{"compound": "SO2 on an initially clean (110) surface of RuAl", "system": "coverage 1.00 per nm², intact", "method": "r2SCAN+rVV10", "shortest bond length between an S atom of the adsorbate and an Ru atom of the surface [Å]": 2.24, "shortest bond length between an O atom of the adsorbate and an Al atom of the surface [Å]": 1.88, "largest S-O bond length change, adsorbed minus free molecule [Å]": 0.137}